Simulation summary

Q: What does r²SCAN give for B1 HfN (-1% isotropic strain within the (111) plane)?
A: The electron-phonon resistivity at 300 K is 14.7 micro-ohm cm.
When unstrained HfN (cubic, Fm-3m) is measured, the resistivity is 33 μΩ cm (298 K).

Task: estimate the MACE-MPA-0 (machine-learned potential) result for ordered ScSe0.5S0.5 in P63/mmc, no. 194.
Answer: lowest optical phonon frequency at Γ (imaginary shown as negative) 85.87 1/cm

Q: What does PBEsol give for Cs1 F6 Rb2 Rh1 in R-3, no. 148 (remark: doubtful)?
A: The conduction-band effective mass is 2.99 m₀.

Task: estimate the MACE-MPA-0 (machine-learned potential) result for Mo1 Pd2 Zn1 in I4/mmm, no. 139.
Answer: ΔEf -0.04 eV atom⁻¹

Task: estimate the rVV10 result for Br6 Ca2 Pb1 in C2/m, no. 12 (biaxially strained by +2.4% in the (001) plane, cell otherwise fixed).
Answer: energy relative to the unstrained structure 4.948 meV per atom and average in-plane stress (tensile positive) 0.919 GPa

Task: estimate the PBEsol result for LaPdSi in P-6m2 (-1.2% uniaxial strain along [1-100]) (remark: without LO-TO splitting).
Answer: highest phonon wavenumber at q = 0 (without LO–TO splitting) 315 1/cm

Task: estimate the r²SCAN result for Au3 Mg1 Ti2 in P4/mmm, no. 123.
Answer: DOS within ~0.2 eV of EF 0.649 states/eV per atom, spin polarisation of the electronic states near the Fermi level 20.91 % and maximum site-projected spin moment 0.850 μB

Task: estimate the PBEsol result for Co1 Fe1 Si1 Ti1 in F-43m, no. 216.
Answer: DOS within ~0.2 eV of EF 0.500 states/eV per atom, Fermi velocity averaged over the Fermi surface 2.205 10⁵ m/s, spin polarisation of the electronic states near the Fermi level 94.67 % and maximum site-projected spin moment 0.585 μB

Task: estimate the PBEsol result for zincblende BP in F-43m, no. 216 (strained +3% in shear between [001] and [110]).
Answer: low-frequency dielectric constant 9.5
Experimentally, unstrained BP (cubic, F-43m) has a static permittivity of 11 (298 K).

Q: What does PBEsol give for Cd2 Hg4 S5 Se1 in Cm, no. 8?
A: The theoretical Eg is 0.00 eV.

Q: What does MACE-MPA-0 (machine-learned potential) give for Ca4 Pt1 in Pm-3m, no. 221?
A: The volume is 36.9 A^3/atom.

Q: What does r²SCAN give for Be4Se3O in P-43m (+2% uniaxial strain along [110])?
A: The theoretical minimum direct energy gap is 2.119 eV.